formula, symmetry, method, remark, result
AgMnF4, P21/c, DFT (r2SCAN), the magnetic order is undecided, maximum on-site magnetic moment 3.26 μ_B; magnetization 0.60 T; FM stabilisation energy against the most favourable competing order 0.0 meV per magnetic atom
NiCoO(PO₄), C2/c, DFT (r2SCAN), -, maximum on-site magnetic moment 2.80 μ_B; magnetization 0.00 T; FM stabilisation energy against the most favourable competing order -23 meV per magnetic atom
ReTcO₄, P2/c, DFT (r2SCAN), -, maximum on-site magnetic moment 0.53 μ_B; magnetization 0.00 T; magnitude of the spin polarisation of the Fermi-level density of states 0.0 %; FM stabilisation energy against the most favourable competing order -25.8 meV per magnetic atom
Mn₂Ni₂BiAs, I4̄2d, DFT (r2SCAN), -, maximum on-site magnetic moment 3.83 μ_B; magnetization 0.95 T; magnitude of the spin polarisation of the Fermi-level density of states 58 %; FM stabilisation energy against the most favourable competing order 151 meV per magnetic atom
Gd₄O₄Se₃, Amm2, DFT (r2SCAN), -, maximum on-site magnetic moment 6.86 μ_B; magnetization 0.00 T; FM stabilisation energy against the most favourable competing order -6 meV per magnetic atom
Co₄Be₃, R3̄, DFT (r2SCAN), -, maximum on-site magnetic moment 2.14 μ_B; magnetization 0.70 T; magnitude of the spin polarisation of the Fermi-level density of states 77 %; FM stabilisation energy against the most favourable competing order 133 meV per magnetic atom
ordered Mg₀.₈Zn₀.₂Zr, P4/mmm, DFT (r2SCAN), -, maximum on-site magnetic moment 0.16 μ_B; magnetization 0.03 T; magnitude of the spin polarisation of the Fermi-level density of states 0.0 %; FM stabilisation energy against the most favourable competing order 0.0 meV per magnetic atom
YCo3Zn2, P6/mmm, DFT (r2SCAN), -, maximum on-site magnetic moment 1.68 μ_B; magnetization 0.54 T; magnitude of the spin polarisation of the Fermi-level density of states 3 %; FM stabilisation energy against the most favourable competing order 38 meV per magnetic atom